Computed values

[r2SCAN] Sc3ZrAs4 in Cmmm: Sc 3d electron count per atom (filled states) = 1.8, E_F-referenced center of mass of the occupied Sc 3d partial DOS = -2.98 eV, Zr 4d electron count per atom (filled states) = 2.9, As 4s electron count per atom (filled states) = 1.6, E_F-referenced center of mass of the occupied As 4s partial DOS = -11.35 eV, As 4p electron count per atom (filled states) = 4.0
[r2SCAN+U+rVV10] NaMnInBr4 in P2_1/m: heat of formation = -1.2 eV per atom
[r2SCAN] Zr2TaZn in Pmmm: calculated band gap including spin-orbit coupling = 0.00 eV
[r2SCAN] Ti6Ge2Sb in P-62m, 121Sb Mössbauer spectrum: Sb Mössbauer isomer shift with respect to InSb = 2.15 mm/s, quadrupolar coupling constant at the Sb nucleus = 2.85 mm/s, antimony electric field gradient (V_zz) = -6.51 ×10²¹ V/m², (V_xx − V_yy)/V_zz at the Sb site = 0.00
[r2SCAN] Zr2WGe2 in P4/mbm: DOS(E_F) (with SOC) = 0.22 per eV per atom
[r2SCAN] Rb2Pd3S4 in Fddd: single-crystal elastic constant C44 = 8.5 GPa, single-crystal elastic constant C55 = 8.0 GPa, single-crystal elastic constant C66 = 13.1 GPa
[r2SCAN] ZrNb4 in C2/m: real part of the dielectric function at 633 nm = -5.7, absorptive part ε_2 of the complex permittivity for 633 nm light = 14
[r2SCAN] TiCoP in Pnma: resistivity–mean free path product along the worst axis = 104 ×10⁻¹⁶ Ω m²
[r2SCAN] WCo3Al2 in P4/mmm (remark: metallic, and in good metals electrons carry most of the heat): B/G = 1.38, longitudinal sound velocity = 6.07 km s⁻¹, speed of sound (transverse waves) = 3.68 km s⁻¹, Debye-averaged speed of sound = 4.07 km s⁻¹, θ_Debye = 529 K, lower limit of lattice thermal conductivity = 1.4 W/(m K)
[r2SCAN] Cr6RuIr5 in Immm: resistivity–mean free path product along the worst axis = 9.19 ×10⁻¹⁶ Ω m²
[r2SCAN] MoPt12In3 in P4/mmm: spin wave (SW) bandwidth W_SW = 288 meV
[r2SCAN] TaNbMn2 in P4/mmm: absorption cross section per particle volume (C_abs/V) for a small sphere immersed in water, 400 to 700 nm = 6.8 μm²/μm³, absorption cross section per particle volume (C_abs/V) for a small sphere immersed in water, 700 to 1350 nm = 2.0 μm²/μm³